Simulation summary

| compound | system | method | remark | result |
|---|---|---|---|---|
| a-InGaO (In:Ga = 1:5) | Ga atom (neighbours O at 1.85, 1.85 and 1.87 Å; H at 1.54 Å; nearest metal Ga at 3.04 Å; 1.54 Å from the defect) at an O vacancy holding one H (charge -1; as H on metal; the missing O was bonded to 1 In and 2 Ga; nearest metals Ga at 1.6 Å, Ga at 2.0 Å, In at 2.2 Å, Ga at 3.3 Å and Ga at 3.3 Å) | LAK on r2SCAN geometries | such values missed their lab check; a learned potential made the glass; metals trap two of the electrons, and in HSE06 such forms are almost never as stable as charge +1 | quadrupole coupling C_Q of ⁷¹Ga -21.9 MHz; field-gradient asymmetry η 0.40 |
| amorphous In-Ga oxide (In:Ga = 1:2) | Ga atom (bonded to 5 O at 1.87 to 2.10 Å), defect-free, quenched sample 7 | HSE06 on r2SCAN geometries | such values missed their lab check; a learned potential made the glass | quadrupole coupling C_Q of ⁷¹Ga -21.7 MHz |